Calculated properties

crystal & case & functional & remark & result \\
\hline
lanthanum-doped wurtzite ZnO (8.33% of the cation sites) with 4.17% compensating cation vacancies & stress-free, one quasi-random Zn42La4O48 cell, single domain & PBEsol & not checked against measurements & elastic stiffness constant C11 171 GPa; elastic stiffness constant C12 102 GPa; elastic stiffness constant C13 92 GPa; elastic stiffness constant C33 194 GPa; elastic stiffness constant C44 30 GPa \\
AlN (wurtzite), Er content 8.33% of cation sites & stress-free, one quasi-random Al44Er4N48 cell, single domain & r2SCAN+rVV10 & not checked against measurements & elastic stiffness constant C11 362 GPa; elastic stiffness constant C12 142 GPa; elastic stiffness constant C13 116 GPa; elastic stiffness constant C33 330 GPa; elastic stiffness constant C44 110 GPa \\
wurtzite GaN with Zn on 16.7% of the cation sites and Si on 16.7% of the cation sites & (0001) film at -2% biaxial strain, one quasi-random Ga32Zn8Si8N48 cell, single domain & r2SCAN+rVV10 & not checked against measurements & elastic stiffness constant C11 392 GPa; elastic stiffness constant C12 166 GPa; elastic stiffness constant C13 111 GPa; elastic stiffness constant C33 438 GPa; elastic stiffness constant C44 91 GPa \\
polar orthorhombic (Pca21) HfO2 with La on 6.25% of the cation sites and F on 3.12% of the anion sites & stress-free, one quasi-random Hf30La2O62F2 cell, single domain, axis 1 the long one and 3 along the polarization as counted from fluorite & r2SCAN+rVV10 & not checked against measurements & elastic stiffness constant C11 362 GPa; elastic stiffness constant C22 393 GPa; elastic stiffness constant C33 385 GPa; elastic stiffness constant C23 137 GPa; elastic stiffness constant C13 113 GPa; elastic stiffness constant C12 148 GPa \\
wurtzite Al0.67Sc0.33N with Ga on 16.7% of the cation sites & (0001) film at +3% biaxial strain, one quasi-random Al24Sc16Ga8N48 cell, single domain & LDA & not checked against measurements & elastic stiffness constant C11 284 GPa; elastic stiffness constant C12 142 GPa; elastic stiffness constant C13 132 GPa; elastic stiffness constant C33 140 GPa; elastic stiffness constant C44 116 GPa \\
ZrO2 (polar orthorhombic Pca2₁) doped with Sr on 3.12% of the cation sublattice and charge-balanced by vacancies on 1.56% of O sites & stress-free, one quasi-random Zr31SrO63 cell, single domain, axis 1 the long one and 3 along the polarization as counted from fluorite & r²SCAN & not checked against measurements & elastic stiffness constant C11 338 GPa; elastic stiffness constant C22 363 GPa; elastic stiffness constant C33 363 GPa; elastic stiffness constant C23 120 GPa; elastic stiffness constant C13 102 GPa; elastic stiffness constant C12 130 GPa \\
polar orthorhombic HfO2 with Sn substituting for 18.8% of the cations & stress-free, one quasi-random Hf26Sn6O64 cell, single domain, axis 1 the long one and 3 along the polarization as counted from fluorite & r²SCAN & not checked against measurements & elastic stiffness constant C11 186 GPa; elastic stiffness constant C22 378 GPa; elastic stiffness constant C33 358 GPa; elastic stiffness constant C23 106 GPa; elastic stiffness constant C13 15 GPa; elastic stiffness constant C12 74 GPa \\
GaN (wurtzite), Sc content 16.7% of cation sites & (0001) film at -2% biaxial strain, one quasi-random Ga40Sc8N48 cell, single domain & r²SCAN & not checked against measurements & elastic stiffness constant C11 341 GPa; elastic stiffness constant C12 158 GPa; elastic stiffness constant C13 121 GPa; elastic stiffness constant C33 354 GPa; elastic stiffness constant C44 78 GPa \\